## pair of neutral Zr and Cd atoms in vacuum, different orbitals for different spins, lowest state found
scalar-relativistic r2SCAN results
N_α − N_β at R = 0.3 Å: 0.00
N_α − N_β at R = 0.35 Å: 4
N_α − N_β at R = 0.4 Å: 0.00
N_α − N_β at R = 0.45 Å: 2
N_α − N_β at R = 0.5 Å: 6
N_α − N_β at R = 0.6 Å: 4

## pair of neutral Br and Te atoms in vacuum, different orbitals for different spins, lowest state found
scalar-relativistic r2SCAN results
N_α − N_β at R = 2.2 Å: 1
N_α − N_β at R = 2.4 Å: 1

## pair of neutral P and Cs atoms in vacuum, different orbitals for different spins, lowest state found
scalar-relativistic PBE0 results
remark: unlike r2SCAN's
N_α − N_β at R = 1 Å: 0.00

## pair of neutral Sb and Tl atoms in vacuum, different orbitals for different spins, lowest state found
scalar-relativistic r2SCAN results
N_α − N_β at R = 1 Å: 0.00
N_α − N_β at R = 1.1 Å: 0.00
N_α − N_β at R = 1.2 Å: 0.00
N_α − N_β at R = 1.3 Å: 0.00
N_α − N_β at R = 1.4 Å: 0.00
N_α − N_β at R = 1.5 Å: 0.00

## an isolated pair of neutral O and Se atoms, lowest electronic state found, spin-unrestricted
scalar-relativistic r2SCAN results
N_α − N_β at R = 1 Å: 2
N_α − N_β at R = 1.1 Å: 2
N_α − N_β at R = 1.2 Å: 2
N_α − N_β at R = 1.3 Å: 2
N_α − N_β at R = 1.4 Å: 2
N_α − N_β at R = 1.5 Å: 2

## pair of neutral S and Re atoms in vacuum, different orbitals for different spins, lowest state found
scalar-relativistic ωB97M-V results
remark: unlike r2SCAN's
N_α − N_β at R = 2 Å: 3

## pair of neutral Zr and Sn atoms in vacuum, different orbitals for different spins, lowest state found
scalar-relativistic MP2 results
remark: less sure, as one determinant describes the pair poorly; unlike r2SCAN's
N_α − N_β at R = 0.45 Å: 2

## pair of neutral S and Ca atoms in vacuum, different orbitals for different spins, lowest state found
scalar-relativistic r2SCAN results
remark: spin-contaminated, so the true ground state's may differ
N_α − N_β at R = 0.8 Å: 2

## pair of neutral He and Ni atoms in vacuum, different orbitals for different spins, lowest state found
scalar-relativistic r2SCAN results
N_α − N_β at R = 0.6 Å: 0.00
N_α − N_β at R = 0.7 Å: 0.00
N_α − N_β at R = 0.8 Å: 0.00
N_α − N_β at R = 0.9 Å: 0.00
N_α − N_β at R = 1 Å: 0.00
N_α − N_β at R = 1.1 Å: 0.00

## an isolated pair of neutral Hf and W atoms, lowest electronic state found, spin-unrestricted
scalar-relativistic Hartree-Fock results
remark: unlike r2SCAN's
N_α − N_β at R = 0.45 Å: 4
N_α − N_β at R = 0.5 Å: 2
N_α − N_β at R = 1.5 Å: 2
N_α − N_β at R = 1.8 Å: 4
N_α − N_β at R = 2 Å: 4

## pair of neutral O and P atoms in vacuum, different orbitals for different spins, lowest state found
scalar-relativistic r2SCAN results
N_α − N_β at R = 0.1 Å: 3
N_α − N_β at R = 0.125 Å: 3
N_α − N_β at R = 0.15 Å: 1
N_α − N_β at R = 0.2 Å: 1
N_α − N_β at R = 0.25 Å: 1
N_α − N_β at R = 0.3 Å: 1

## an isolated pair of neutral Ar and Nb atoms, lowest electronic state found, spin-unrestricted
scalar-relativistic r2SCAN results
N_α − N_β at R = 0.25 Å: 3
N_α − N_β at R = 0.3 Å: 3
N_α − N_β at R = 0.35 Å: 3
N_α − N_β at R = 0.4 Å: 1
N_α − N_β at R = 0.45 Å: 1
N_α − N_β at R = 0.5 Å: 3

## pair of neutral Ni and Zn atoms in vacuum, different orbitals for different spins, lowest state found
scalar-relativistic Hartree-Fock results
remark: unlike r2SCAN's
N_α − N_β at R = 1.6 Å: 2

## an isolated pair of neutral B and Ne atoms, lowest electronic state found, spin-unrestricted
scalar-relativistic ωB97M-V results
remark: unlike r2SCAN's
N_α − N_β at R = 0.05 Å: 1
N_α − N_β at R = 0.15 Å: 1
N_α − N_β at R = 0.35 Å: 1

## pair of neutral Be and Te atoms in vacuum, different orbitals for different spins, lowest state found
scalar-relativistic r2SCAN results
N_α − N_β at R = 0.125 Å: 2
N_α − N_β at R = 0.15 Å: 0.00
N_α − N_β at R = 0.2 Å: 0.00
N_α − N_β at R = 0.25 Å: 0.00
N_α − N_β at R = 0.3 Å: 0.00
N_α − N_β at R = 0.35 Å: 0.00

## an isolated pair of neutral Ar and Sc atoms, lowest electronic state found, spin-unrestricted
scalar-relativistic LDA results
remark: unlike r2SCAN's
N_α − N_β at R = 0.45 Å: 3
N_α − N_β at R = 0.7 Å: 1
N_α − N_β at R = 1 Å: 3

## pair of neutral Mn and Xe atoms in vacuum, different orbitals for different spins, lowest state found
scalar-relativistic r2SCAN results
N_α − N_β at R = 3.5 Å: 5
N_α − N_β at R = 3.75 Å: 5

## pair of neutral Ti and Xe atoms in vacuum, different orbitals for different spins, lowest state found
scalar-relativistic ωB97M-V results
remark: unlike r2SCAN's
N_α − N_β at R = 2.4 Å: 2
N_α − N_β at R = 2.6 Å: 2
N_α − N_β at R = 2.8 Å: 2
N_α − N_β at R = 3 Å: 2

## an isolated pair of neutral Ba and Pt atoms, lowest electronic state found, spin-unrestricted
scalar-relativistic MP2 results
remark: unlike r2SCAN's
N_α − N_β at R = 0.5 Å: 0.00

## pair of neutral Co and Ni atoms in vacuum, different orbitals for different spins, lowest state found
scalar-relativistic r2SCAN results
N_α − N_β at R = 0.8 Å: 3
N_α − N_β at R = 0.9 Å: 3
N_α − N_β at R = 1 Å: 3
N_α − N_β at R = 1.1 Å: 3
N_α − N_β at R = 1.2 Å: 3
N_α − N_β at R = 1.3 Å: 3

## pair of neutral C and Ba atoms in vacuum, different orbitals for different spins, lowest state found
scalar-relativistic Hartree-Fock results
remark: unlike r2SCAN's
N_α − N_β at R = 0.15 Å: 0.00
N_α − N_β at R = 0.25 Å: 0.00
N_α − N_β at R = 0.7 Å: 2
N_α − N_β at R = 1.8 Å: 2
N_α − N_β at R = 2 Å: 4

## pair of neutral Ge and Pb atoms in vacuum, different orbitals for different spins, lowest state found
scalar-relativistic MP2 results
remark: unlike r2SCAN's
N_α − N_β at R = 2 Å: 0.00

## an isolated pair of neutral He and Zr atoms, lowest electronic state found, spin-unrestricted
scalar-relativistic CCSD(T) results
remark: unlike r2SCAN's
N_α − N_β at R = 2 Å: 2
N_α − N_β at R = 2.2 Å: 2
N_α − N_β at R = 2.4 Å: 2

## an isolated pair of neutral Ca and Au atoms, lowest electronic state found, spin-unrestricted
scalar-relativistic r2SCAN results
N_α − N_β at R = 0.7 Å: 1
N_α − N_β at R = 0.8 Å: 1
N_α − N_β at R = 0.9 Å: 1
N_α − N_β at R = 1 Å: 1
N_α − N_β at R = 1.1 Å: 1
N_α − N_β at R = 1.2 Å: 1

## Rb–Rb pair (neutral atoms, isolated), different orbitals for different spins, lowest state found
scalar-relativistic Hartree-Fock results
remark: unlike r2SCAN's
N_α − N_β at R = 1.1 Å: 4

## an isolated pair of neutral P and Ru atoms, lowest electronic state found, spin-unrestricted
scalar-relativistic r2SCAN results
N_α − N_β at R = 1.1 Å: 1
N_α − N_β at R = 1.2 Å: 1
N_α − N_β at R = 1.3 Å: 1
N_α − N_β at R = 1.4 Å: 1
N_α − N_β at R = 1.5 Å: 1
N_α − N_β at R = 1.6 Å: 1

## pair of neutral Cr and In atoms in vacuum, different orbitals for different spins, lowest state found
scalar-relativistic Hartree-Fock results
remark: unlike r2SCAN's
N_α − N_β at R = 2 Å: 7
N_α − N_β at R = 2.2 Å: 7
N_α − N_β at R = 2.4 Å: 7
N_α − N_β at R = 2.6 Å: 7

## an isolated pair of neutral He and Ne atoms, lowest electronic state found, spin-unrestricted
scalar-relativistic r2SCAN results
N_α − N_β at R = 2 Å: 0.00
N_α − N_β at R = 2.2 Å: 0.00
N_α − N_β at R = 2.4 Å: 0.00

## pair of neutral O and Cr atoms in vacuum, different orbitals for different spins, lowest state found
scalar-relativistic Hartree-Fock results
remark: unlike r2SCAN's
N_α − N_β at R = 1.1 Å: 4

## pair of neutral N and Lu atoms in vacuum, different orbitals for different spins, lowest state found
scalar-relativistic MP2 results
remark: unlike r2SCAN's
N_α − N_β at R = 1.6 Å: 2

## pair of neutral K and Sr atoms in vacuum, different orbitals for different spins, lowest state found
scalar-relativistic r2SCAN results
N_α − N_β at R = 0.25 Å: 1
N_α − N_β at R = 0.3 Å: 1
N_α − N_β at R = 0.35 Å: 1
N_α − N_β at R = 0.4 Å: 1
N_α − N_β at R = 0.45 Å: 1
N_α − N_β at R = 0.5 Å: 1

## pair of neutral Ca and Ba atoms in vacuum, different orbitals for different spins, lowest state found
scalar-relativistic ωB97M-V results
remark: unlike r2SCAN's
N_α − N_β at R = 0.35 Å: 4
N_α − N_β at R = 0.4 Å: 0.00
N_α − N_β at R = 1 Å: 2
N_α − N_β at R = 1.4 Å: 2